Within DFT-r2SCAN, Sr8Mn2FeN8 [C2/m, No. 12] is found to have a N(E_F) of 0.21 per eV per atom. Within DFT-r2SCAN, Ni4Pt4Cu [I4/mmm, No. 139] is found to have a N(E_F) of 0.94 per eV per atom. La2IrAl3 [P63/mmc, No. 194] was studied in DFT-r2SCAN, where its N(E_F) equals 0.58 per eV per atom. Within DFT-r2SCAN, Y5NS4 [I4/mmm] is found to have a N(E_F) of 0.33 per eV per atom. HfRuAl [Cmcm, No. 63] was studied in DFT-r2SCAN, where its N(E_F) equals 0.51 per eV per atom. Within DFT-r2SCAN, MgPtO2 [Cmmm] is found to have a N(E_F) of 0.38 per eV per atom. Within DFT-r2SCAN, CoNi4Ru [C2/m, No. 12] is found to have a N(E_F) of 0.68 per eV per atom. Sr3Rh2Au2Ge4 [Immm, No. 71] was studied in DFT-r2SCAN, where its N(E_F) equals 0.36 per eV per atom. Within DFT-r2SCAN, CrB-type YCo [Cmcm] is found to have a N(E_F) of 0.26 per eV per atom. Within DFT-r2SCAN, MgRh2Si [Fm-3m, No. 225] is found to have a N(E_F) of 0.24 per eV per atom. Within DFT-r2SCAN, ZrTi4Rh [C2/m] is found to have a N(E_F) of 0.86 per eV per atom. Within DFT-r2SCAN, Ti2CSe [R3m, No. 160] is found to have a N(E_F) of 0.17 per eV per atom. Within DFT-r2SCAN, FrLiAmO3 [Cmcm, No. 63] is found to have a N(E_F) of 0.26 per eV per atom. MgMnSb [Pnma, No. 62] was studied in DFT-r2SCAN, where its N(E_F) equals 0.46 per eV per atom. Ta5W [C2/m, No. 12] was studied in DFT-r2SCAN, where its N(E_F) equals 1.03 per eV per atom. Within DFT-r2SCAN, YTi6Sn4 [R-3m, No. 166] is found to have a N(E_F) of 0.63 per eV per atom. Within DFT-r2SCAN, LaMg3Pd2 [P6/mmm] is found to have a N(E_F) of 0.62 per eV per atom. MgZrTi3S8 [R-3m, No. 166] was studied in DFT-r2SCAN, where its N(E_F) equals 0.35 per eV per atom. Mn3C2 [Pnma, No. 62] was studied in DFT-r2SCAN, where its N(E_F) equals 0.46 per eV per atom. NiCr11S16 [P-1] was studied in DFT-r2SCAN, where its N(E_F) equals 0.21 per eV per atom. Y4RuAu [C2/c, No. 15] was studied in DFT-r2SCAN, where its N(E_F) equals 0.87 per eV per atom. Within DFT-r2SCAN, PdInGa3 [P21/m, No. 11] is found to have a N(E_F) of 0.28 per eV per atom. Tb3Co4Sn13 [Pm-3n] was studied in DFT-r2SCAN, where its N(E_F) equals 0.35 per eV per atom. Y6GeAs2Te3 [C2/m] was studied in r²SCAN+rVV10, where its N(E_F) equals 0.33 per eV per atom. MgNi2Ga2 [P-3m1, No. 164] was studied in DFT-r2SCAN, where its N(E_F) equals 0.43 per eV per atom. Within DFT-r2SCAN, BaAu9Bi2 [R-3m, No. 166] is found to have a N(E_F) of 0.34 per eV per atom. Within DFT-r2SCAN, Pd9Al2Sn [P4/mmm] is found to have a N(E_F) of 0.71 per eV per atom. SrNi2Pt3 [P6/mmm] was studied in DFT-r2SCAN, where its N(E_F) equals 0.59 per eV per atom. Within DFT-r2SCAN, Ni12Al4C [P4/mmm] is found to have a N(E_F) of 0.60 per eV per atom. Within r²SCAN+rVV10, Ba3Y3ScTe8 [R-3m, No. 166] is found to have a N(E_F) of 0.34 per eV per atom. Within DFT-r2SCAN, Ti4MoSe4 [I4/m] is found to have a N(E_F) of 0.44 per eV per atom. NaAg2TcCl8 [P2/m, No. 10] was studied in r²SCAN+rVV10, where its N(E_F) equals 0.21 per eV per atom.